DFT results

G0W0@r2SCAN predicts that rhombohedral CsO3Pd2 (No. 166) (start: r²SCAN) has a least direct gap by G0W0 from r2SCAN of 2.04 eV and an excess of the least direct gap over the band gap by G0W0 from r2SCAN of 0.20 eV.
r2SCAN+D4, for the best-conducting or the mean polarisation gives TiTeSe (C2/m) (remark: above a zero of ε1 at 0.44 eV that is too damped to count) an energy of the lowest plasmon for the best-conducting or the mean polarisation of 6.45 eV.
HSE06 predicts that Al2CS (R-3m) has a theoretical band gap of 2.31 eV.
r²SCAN predicts that Ba2Mg3H10 (C2/m) has a density of 3.12 g/cm³, an energy above competing phases of -2 meV/atom and a cohesive energy of 2.64 eV/atom.